{"formula": "Ba₂SbBr", "sg": "R-3m", "xc": "r²SCAN+rVV10", "crystal density [g/cc]": 4.76, "energy relative to competing phases [meV/atom]": 29, "E_coh [eV per atom]": 3.98}
{"formula": "Ca₂BiCl", "sg": "R-3m", "xc": "r²SCAN+rVV10", "crystal density [g/cc]": 4.46, "energy relative to competing phases [meV/atom]": 156, "E_coh [eV per atom]": 3.68}
{"formula": "Ca₂BiI", "sg": "R-3m", "xc": "r²SCAN+rVV10", "crystal density [g/cc]": 4.92, "energy relative to competing phases [meV/atom]": 25, "E_coh [eV per atom]": 3.46}
{"formula": "Sr2SbI", "sg": "R-3m", "xc": "r²SCAN+rVV10", "crystal density [g/cc]": 4.48, "energy relative to competing phases [meV/atom]": 9, "E_coh [eV per atom]": 3.61}
{"formula": "tetragonal silver gallium sulfide", "observed": "density 4.702 g/cm³ (298 K)", "xc": "r²SCAN+rVV10", "crystal density [g/cc]": 4.73, "energy relative to competing phases [meV/atom]": -61, "E_coh [eV per atom]": 3.71}
{"formula": "BaCu₂Ge₂", "sg": "I4/mmm", "xc": "r²SCAN", "crystal density [g/cc]": 6.78, "energy relative to competing phases [meV/atom]": 37, "E_coh [eV per atom]": 3.86, "electronic density of states at the Fermi level N(EF) [per eV per atom]": 0.37}
{"formula": "Ba₂PBr", "sg": "R-3m", "observed": "density 4.33 g/cm³ (anti-α-NaFeO2 type)", "xc": "r²SCAN+rVV10", "crystal density [g/cc]": 4.35, "energy relative to competing phases [meV/atom]": -63, "E_coh [eV per atom]": 4.22}
{"formula": "Heusler Co₂MnSi", "sg": "Fm-3m", "xc": "r²SCAN", "crystal density [g/cc]": 7.66, "energy relative to competing phases [meV/atom]": -122, "E_coh [eV per atom]": 4.83, "electronic density of states at the Fermi level N(EF) [per eV per atom]": 0.28}
{"formula": "Ca₂SbCl", "sg": "R-3m", "xc": "r²SCAN+rVV10", "crystal density [g/cc]": 3.35, "energy relative to competing phases [meV/atom]": 129, "E_coh [eV per atom]": 3.87}